compound, system, method, remark, result
"bare cubic TaN(100), distorted", "surface N atom (bonded to 4 Ta, and to Zn of the adsorbate; 0.2 Å above the adsorbate-free surface's top heavy atom) beside intact adsorbed ZnEt2, coverage 0.65 per nm²", r²SCAN ΔSCF on r²SCAN+rVV10 geometries, "its lab check passed, but had no case like this; the thin slab distorts; the surface is metastable, as it has a lower form; the slab is probably too thin, so it may be 0.4 eV off", N 1s core-level binding energy relative to E_F (calibrated against one experimental peak) 397.72 eV; N 1s CLS relative to the substrate component -0.70 eV; initial-state contribution to the substrate-referenced nitrogen 1s binding-energy shift -0.63 eV; final-state contribution to the N 1s core-level shift relative to the substrate peak -0.07 eV
bare β-Si3N4(0001), "surface N atom (bonded to 2 Si, and to C of the adsorbate; 0.2 Å below the adsorbate-free surface's top heavy atom) beside reacted hexafluorobutadiene (split into C2F3 (on N and Si), C2F2 (on N and Si) and F (on Si)), coverage 0.67 per nm²", PBEsol ΔSCF on r²SCAN+rVV10 geometries, "its lab check passed, but had no case like this; the surface is metastable, as it has a lower form; other products may be lower; less sure, as electrons probably drifted into a level that the hole pulls down", "N 1s binding energy (referenced to the vacuum level of the adsorbate-free surface, calibrated to one measured line) 405.30 eV; N 1s CLS relative to the substrate component 2.49 eV"
amorphous Al2O3 surface with OH at an areal density of 7.2 nm⁻², "N atom (bonded to 2 C and Mo, and to Al of the surface) of intact adsorbed Mo(NtBu)2(NMe2)2, coverage 0.45 per nm²", HSE06 ΔSCF on r²SCAN+rVV10 geometries, "its lab check passed, but had no case like this; one small patch, and a learned potential made the glass; the surface is metastable, as it has a lower form; at best metastable, as a reacted form is lower; a bond of the surface opens", "N 1s binding energy (referenced to the vacuum level of the adsorbate-free surface, calibrated to one measured line) 404.09 eV"
pristine AlN (10-10) facet, "surface N atom (bonded to 4 Al; 0.1 Å below the adsorbate-free surface's top heavy atom) beside reacted F2 (split into 2 × F (on Al)), coverage 1.08 per nm²", HSE06 ΔSCF on r²SCAN+rVV10 geometries, "its lab check passed, but had no case like this; other products may be lower", "N 1s binding energy (referenced to the vacuum level of the adsorbate-free surface, calibrated to one measured line) 401.05 eV; N 1s CLS relative to the substrate component -0.07 eV"
"hydroxylated rutile SnO2(110) (OH_t 4.7 nm⁻², OH_br 4.7 nm⁻²)", "N atom (in C4H12N2Sn; bonded to 2 C and Sn) of the adsorbed product of the step O-H* + O-Sn(NMe2)3* → (O)2Sn(NMe2)2* + HNMe2 (earlier: Sn(NMe2)4 binds at O-H and loses NMe2 as HNMe2), coverage 0.78 per nm²", PBEsol ΔSCF on r²SCAN+rVV10 geometries, "its lab check passed, but had no case like this; the product may have lower forms", "N 1s binding energy (referenced to the vacuum level of the adsorbate-free surface, calibrated to one measured line) 403.76 eV"
clean W(110), "N atom (bonded to 2 C and Zr, and to W of the surface; one of 2 alike) of intact adsorbed ZrCp(NMe2)3, coverage 0.88 per nm²", PBEsol ΔSCF on r²SCAN+rVV10 geometries, "its lab check passed, but had no case like this; partly dissociated, with a bond stretched by over 18%", N 1s core-level binding energy relative to E_F (calibrated against one experimental peak) 398.85 eV
bare TiN(100), "surface N atom (bonded to 5 Ti, and to Ga of the adsorbate; level with the adsorbate-free surface's top heavy atom) beside the adsorbed product of the step GaEt3 → GaEt2* + Et*, coverage 0.86 per nm²", PBEsol ΔSCF on r²SCAN+rVV10 geometries, "its lab check passed, but had no case like this; the product may have lower forms", N 1s core-level binding energy relative to E_F (calibrated against one experimental peak) 397.24 eV; N 1s CLS relative to the substrate component -0.19 eV
Si(100)-(2×1) with the dangling bond of every dimer atom saturated by one F, "N atom (in C8H24N4Zr; bonded to 2 C and Zr; one of 2 alike) of reacted Zr(NMe2)4 (split into C4H12F2N2Zr (with F2 from the slab, with no bond to the surface) and 2 × C2H6N (on Si)), coverage 0.85 per nm²", HSE06 ΔSCF on r²SCAN+rVV10 geometries, "its lab check passed, but had no case like this; other products may be lower", "N 1s binding energy (referenced to the vacuum level of the adsorbate-free surface, calibrated to one measured line) 403.15 eV"
TiN(111)/orthorhombic Hf0.5Zr0.5O2/TiN(111) stack, N atom (bonded to 6 Ti at 2.06 to 2.13 Å; 3.0 Å from the defect's centre; 1.2 Å into the electrode from the electrode's outer plane that the polarization points towards) at O on N's site (1.2 Å into the electrode from the electrode's outer plane that the polarization points towards) in a stack, PBEsol ΔSCF on r²SCAN geometries, atoms' shifts narrowly missed their lab check; one small model of the interface; the stack's own moments are left out, Fermi-level-referenced N 1s binding energy (calibrated with one measured line) 397.83 eV; N 1s core-level shift relative to the mean binding energy inside the defect-free electrode 0.51 eV; N 1s initial-state shift with respect to the average binding energy in the electrode interior of the defect-free stack 0.39 eV; final-state shift ΔE_final(N 1s) from the defect-free electrode-interior average 0.12 eV
clean (-111)-oriented monoclinic ZrO2 surface, "N atom (bonded to 2 C and Zr, and to Zr of the surface; one of 2 alike) of intact adsorbed Zr(NEtMe)4, coverage 0.75 per nm²", HSE06 ΔSCF on r²SCAN+rVV10 geometries, "its lab check passed, but had no case like this", "N 1s binding energy (referenced to the vacuum level of the adsorbate-free surface, calibrated to one measured line) 402.57 eV"
clean Co(0001), "N atom (bonded to 2 N, and to Co of the surface) of intact adsorbed benzotriazole, coverage 1.19 per nm²", RPBE ΔSCF on r²SCAN+rVV10 geometries, "its lab check passed, but had no case like this", N 1s core-level binding energy relative to E_F (calibrated against one experimental peak) 399.44 eV
bare GaN(10-10), "surface N atom (bonded to 3 Ga, and to Si of the adsorbate; 0.2 Å above the adsorbate-free surface's top heavy atom) beside reacted SiHCl3 (split into Cl2HSi (on Ga and N) and Cl (on Ga)), coverage 1.01 per nm²", r²SCAN ΔSCF on r²SCAN+rVV10 geometries, "its lab check passed, but had no case like this; other products may be lower", "N 1s binding energy (referenced to the vacuum level of the adsorbate-free surface, calibrated to one measured line) 402.69 eV; N 1s CLS relative to the substrate component 0.90 eV; initial-state contribution to the substrate-referenced nitrogen 1s binding-energy shift 0.57 eV; final-state contribution to the N 1s core-level shift relative to the substrate peak 0.33 eV"
"H/Ru(0001) (1 ML, fcc hollow)", "N atom (in C16H40N4Ta, which has no bond to the surface; bonded to C and Ta) of reacted Ta(NtBu)(NEt2)3 (turned into C16H40N4Ta (with H from the slab, with no bond to the surface)), coverage 0.63 per nm²", r²SCAN ΔSCF on r²SCAN+rVV10 geometries, "its lab check passed, but had no case like this; other products may be lower; the hole is probably overscreened in this small cell; a charge-transfer final state, so the main line may lie higher", N 1s core-level binding energy relative to E_F (calibrated against one experimental peak) 397.96 eV
SiO2/4H-SiC structure (polar faces) after nitridation, N atom (bonded to 1 H at 1.03 Å and 3 Si at 1.87 to 1.96 Å; bonded to the added H; 0.9 Å into the 4H-SiC from the interface at the C face (000-1) of 4H-SiC) at interstitial H (charge +1; 0.1 Å into the amorphous SiO2 from the interface at the C face (000-1) of 4H-SiC) in a stack, r²SCAN ΔSCF on HSE06 geometries, atoms' shifts narrowly missed their lab check; one small model of the interface, "N 1s CEBE (zero at E_V of 4H-SiC, scale calibrated to one measured line) 399.30 eV"
bare Ge(100) p(2×2) surface with tilted dimers, "N atom (in C8H24N4Ta; bonded to 2 C and Ta, and to Ge of the surface) of the adsorbed product of the step Ta(NMe2)5 → Ta(NMe2)4* + NMe2*, coverage 0.78 per nm²", PBEsol ΔSCF on r²SCAN+rVV10 geometries, "its lab check passed, but had no case like this; the product may have lower forms", "N 1s binding energy (referenced to the vacuum level of the adsorbate-free surface, calibrated to one measured line) 404.34 eV"
"(001) facet of monoclinic-phase HfO2, fluorinated to 7.6 bridging F per nm²", "N atom (bonded to 3 F, and to Hf of the surface) of intact adsorbed NF3, coverage 0.95 per nm²", r²SCAN ΔSCF on r²SCAN+rVV10 geometries, "its lab check passed, but had no case like this; one of several forms of this termination; the surface is metastable, as it has a lower form; at best metastable, as a reacted form is lower; less sure, as electrons probably drifted into a level that the hole pulls down", "N 1s binding energy (referenced to the vacuum level of the adsorbate-free surface, calibrated to one measured line) 413.60 eV"
a-Al2O3 on a-InGaZnO4, "added N atom (bonded to 1 H at 1.03 Å, 1 Ga at 1.92 Å, 1 Zn at 2.02 Å and 2 Al at 2.08 to 2.20 Å; 0.3 Å into the amorphous InGaZnO4 from the interface) at N on O's site with added H (charge 0; 0.7 Å into the amorphous InGaZnO4 from the interface) in a stack", PBEsol ΔSCF on HSE06 geometries, atoms' shifts narrowly missed their lab check; one small model of the interface; includes a wider rearrangement of the stack, N 1s BE vs. amorphous InGaZnO4 VBM (calibrated to one measured line) 395.89 eV
Ir(111) with one fcc-bound O atom per four top-layer Ir atoms (2×2 periodicity), "N atom (bonded to 3 C and Al) of intact adsorbed AlH3(NMe3), coverage 0.98 per nm²", PBEsol ΔSCF on r²SCAN+rVV10 geometries, "its lab check passed, but had no case like this; at best metastable, as a reacted form is lower", N 1s core-level binding energy relative to E_F (calibrated against one experimental peak) 399.49 eV
"(0001) face of hexagonal-phase La2O3 after hydroxylation, with OH at an areal density of 10.0 nm⁻²", "N atom (in C6H17N2OZr; bonded to 2 C and Zr; one of 2 alike) of the adsorbed product of the step O-Zr(NEtMe)3* + H2O → O-Zr(NEtMe)2(OH)* + HNEtMe (earlier: Zr(NEtMe)4 binds at O-H and loses NEtMe as HNEtMe), coverage 0.83 per nm²", HSE06 ΔSCF on r²SCAN+rVV10 geometries, "its lab check passed, but had no case like this; one of several forms of this termination; the surface is metastable, as it has a lower form; the product may have lower forms; a little less sure, as it converged slowly", "N 1s binding energy (referenced to the vacuum level of the adsorbate-free surface, calibrated to one measured line) 401.14 eV"
bare C54-TiSi2(001), "N atom (bonded to 2 C and Ti, and to Ti of the surface; one of 2 alike) of intact adsorbed Ti(NMe2)4, coverage 0.64 per nm²", PBEsol ΔSCF on r²SCAN+rVV10 geometries, "its lab check passed, but had no case like this; the thin slab distorts; the surface is metastable, as it has a lower form; partly dissociated, with a bond stretched by over 18%", N 1s core-level binding energy relative to E_F (calibrated against one experimental peak) 398.25 eV
(101)-oriented α-cristobalite SiO2 with a single-silanol surface concentration of 4.9 × 10¹⁴ cm⁻², "N atom (in C4H11GaN2; bonded to 2 C and Ga; accepting an H bond from O; one of 2 alike) of the adsorbed product of the step O-Ga(NMe2)2* + H → O-Ga(NMe2)(NMeCH2)* + H2 (earlier: Ga(NMe2)3 monomer binds at O-H and loses NMe2 as HNMe2), coverage 0.61 per nm²", PBEsol ΔSCF on r²SCAN+rVV10 geometries, "its lab check passed, but had no case like this; the product may have lower forms", "N 1s binding energy (referenced to the vacuum level of the adsorbate-free surface, calibrated to one measured line) 404.47 eV"
adsorbate-free CoSi2(111) cut to expose an intact Si-Co-Si sandwich layer, "N atom (bonded to H and 2 C, and to Si of the surface) of intact adsorbed HNEtMe, coverage 0.91 per nm²", PBEsol ΔSCF on r²SCAN+rVV10 geometries, "its lab check passed, but had no case like this", N 1s core-level binding energy relative to E_F (calibrated against one experimental peak) 400.68 eV
clean Pd(111), "N atom (bonded to 2 C and Hf, and to Pd of the surface; one of 3 alike) of intact adsorbed HfCp(NMe2)3, coverage 0.95 per nm²", PBEsol ΔSCF on r²SCAN+rVV10 geometries, "its lab check passed, but had no case like this", N 1s core-level binding energy relative to E_F (calibrated against one experimental peak) 398.64 eV
clean Al(111), "N atom (in NH2; bonded to 2 H, and to 2 Al of the surface) of the adsorbed product of the step NH3 → NH2* + H* (NH3 dissociates at a bond to H), coverage 0.91 per nm²", RPBE ΔSCF on r²SCAN+rVV10 geometries, "its lab check passed, but had no case like this; the product may have lower forms", N 1s core-level binding energy relative to E_F (calibrated against one experimental peak) 398.53 eV